DFT results

TlAuS2 (space group P4/mbm), (100) surface plane, 14.8 Å thick layer by HSE => electron affinity 4.7 eV
Sn2LiNaBr6 (space group R3), neutral Na antisite on the Sn site (Na_{Sn}) (site 1 of 2), 30-atom cell, μi = μi(pure element) by GGA-PBEsol => formation energy -0.9 eV